DFT results

Compound & System & Theory & Remark & Maximum pinhole diameter after loss of the most weakly bound molecule [Å] & Projected vdW area of the molecules per unit surface area, overlaps counted once & D$_{max}$ of the openings in the layer [Å] & ⟨z$_{top}$⟩ of the adsorbed molecules relative to the surface [Å] \\
\hline
bare Ru(0001) & full inhibitor layer of benzenethiol (bound by PhSH → C6H5* + S* + ½ H2), 1.57 nm² cell, 1.9 molecules per nm² & r2SCAN+rVV10 & the first product reacted further; this form may be reached only by further steps & 5.9 & 0.83 & 1.8 & 2.7 \\
pristine (100) surface of TiN & full inhibitor layer of hexamethyldisilazane (bound by SiMe3(NHSiMe3) → Si2C6H18N* + ½ H2), 1.78 nm² slab cell, inhibitor loading 1.7 molecules/nm² & r2SCAN+rVV10 & its electronic state is in doubt & 5.9 & 0.83 & 3.6 & 5.6 \\